{"compound": "bimolecular gas-phase exchange SiCl4 + Al(CH3)3 → SiCl3CH3 + Al(CH3)2Cl", "method": "PW6B95-D3(BJ)//ωB97X-D3(BJ)", "remark": "not checked against measurements", "reaction enthalpy at 298 K [kJ/mol]": -104.0}
{"compound": "amorphous HfO2 with 6.7 OH per nm², after replacing 5.0 OH per nm² by F", "system": "1.20 nm² cell", "method": "r²SCAN+rVV10", "remark": "a rebuilt layer, which a real surface needn't reach; one patch of a glass that a learned potential made", "highest occupied level of the slab's upper half (relative to vacuum) [eV]": -7.08, "lowest unoccupied level of the slab's upper half (relative to vacuum) [eV]": -2.61}